Computed values

r2SCAN+rVV10//rev-vdW-DF2 predicts that the reaction Al(CH3)2Cl* + TaCl5* → Al(CH3)2Cl2* + TaCl4* on Al-terminated Al3Ta(110) (remark: the same calculation in rev-vdW-DF2 missed its lab check; further bonds break past the saddle) has a transition-state energy relative to the separately adsorbed reactants of 0.78 eV. transition-state theory on HSE06-D3(BJ)//r2SCAN+rVV10 gives BCl3 adsorbed on amorphous Al2O3 with 7.2 OH per nm² (1.11 nm² cell, gas at 10 Pa) (remark: not checked against measurements; includes a surface proton's move; one patch of a glass that a learned potential made; the slab has a lower form) a base-10 logarithm of the equilibrium fractional coverage of the intact adsorbate at 250 °C, without reactions of 0.0. HSE06 predicts that a nearest-neighbor V_Si–V_O pair in HfSiO4 (I41/amd) (charge -1, spin 1/2, about C1 symmetry, nucleus: Hf with 8 O at 1.92 to 2.37 Å, 4.48 Å from the atom with the most spin) (remark: this charge is never the stable one; the isotropic part lacks core polarization) has a ¹⁷⁷Hf HFC principal value A_ii (lowest in magnitude) of 4.92 MHz, a hafnium-177 hyperfine interaction tensor eigenvalue with the middle absolute value of 5.03 MHz and a ¹⁷⁷Hf A-tensor eigenvalue of largest magnitude of 6.95 MHz. optB88-vdW//rev-vdW-DF2 gives cyclo[C(C(CH2)2)CH(O)CHC(C)CHCH]* + O* → cyclo[C(C(CH)(CH2))CH(O)CHC(C)CHCH]* + OH* on Ru(0001) (remark: not checked against measurements) a Δ_rE for separately adsorbed species of 1.05 eV. LDA predicts that rutile TiO2 with 4 In for Ti and 2 O vacancies in 8 formula units (lowest arrangement found, stress-free, space group Imma, the ideal rutile cell's axes a ≤ b, single domain at 0 K and fixed strain) (remark: the same calculation in r2SCAN+rVV10 missed its lab check; the rutile cell is probably only metastable; undoped rutile TiO2 comes out much too soft) has a lowest principal value of the static dielectric constant κ of 11.1, a middle principal value of the diagonalised static permittivity tensor of 19.3 and a maximum principal static relative permittivity of 24.3. HSE06 on r2SCAN geometries predicts that an O atom (bonded to 3 In and 1 Ga; 3.28 Å from the defect) at an O vacancy holding one H (charge -1; as H on metal; the missing O was bonded to 3 In and 1 Zn; nearest metals Zn at 1.9 Å, In at 2.2 Å, In at 2.6 Å, In at 3.1 Å and Zn at 3.7 Å) in amorphous phase of In-Ga-Zn-O with 1:1:2 cation stoichiometry (remark: such values missed their lab check; a learned potential made the glass; metals trap two of the electrons, and in HSE06 such forms are almost never as stable as charge +1; includes a lasting rearrangement of the glass) has a ¹⁷O C_Q of 1.42 MHz. r²SCAN predicts that an O atom (bonded to 3 In; 3.97 Å from the defect) at interstitial H (charge +1; as a hydroxyl; nearest metals In at 2.7 Å, In at 2.7 Å, In at 2.7 Å, Ga at 3.0 Å and In at 3.3 Å) in indium gallium oxide (amorphous, 1 In per 1 Ga) (remark: such values missed their lab check; a learned potential made the glass) has a ¹⁷O C_Q of 4.70 MHz and an EFG asymmetry parameter η of 0.79. B2GP-PLYP-D3(BJ)//ωB97X-D3(BJ) gives the gas-phase dissociative ionization e⁻ + WF5(OtBu) → WF5⁺ + OtBu + 2 e⁻ (remark: not checked against measurements) a 0 K thermochemical limit for the reaction of 13.36 eV. ωB97M-V/SMD//B3LYP-D4 with no outer waters gives C4H7NO4(aq) (singlet, closed by a hydrogen bond from an acidic OH to another of its oxygens, protonated at amine N and carboxyl O; ligand, in any protonation state: L-aspartate) a HOMO level of -10.290 eV, an E_LUMO (possibly a diffuse state) of 0.918 eV, a solvation energy from a continuum solvent model of -193.2 kJ/mol and a dipole moment μ of 14.92 D. r2SCAN on r2SCAN+rVV10 geometries gives a C atom (bonded to 2 H, O and C; C-O 1.41 Å, C-C 1.51 Å; one of 3 alike) of intact adsorbed Si(OEt)4 on bare a-InGaZnO4 (at a coverage of 0.86/nm²) (remark: one small patch, and a learned potential made the glass; at best metastable, as a reacted form is lower) a net Bader charge of the carbon atom in the ground state of 0.62 e, a Bader charge of C with the core hole (hole charge included) of -0.52 e, a gain in QTAIM electron population of the adsorbate due to the core hole (exaggerates the charge transfer) of 0.10 and a peak-to-peak variation of the initial-state carbon 1s shift among like atoms of 0.09 eV. scalar-relativistic ωB97M-V gives a free pair of neutral antimony and tungsten atoms (CM-frame energies, classical scattering off the repulsive wall of the lowest electronic state found) (remark: not checked against measurements) a MTCS at 100 eV of 5.69 Å², a MTCS at 300 eV of 3.66 Å², a MTCS at 1000 eV of 2.09 Å² and a MTCS at 3000 eV of 1.18 Å². PBEsol ΔSCF on r2SCAN geometries predicts that interstitial C in 4H-SiC (P63mc) (4H polytype, charge +2, on the C site with 4 Si at 1.89 Å, atom: Si with 4 C at 1.84 to 1.89 Å, 1.9 Å from the defect) (remark: such values missed their lab check; the frozen core may make Si's shifts 10 to 20% too large) has a Si 2p XPS chemical shift vs. the equivalent site in the defect-free crystal of 1.19 eV and a Si 2p core-level shift with respect to the site-averaged pristine bulk value of 1.17 eV.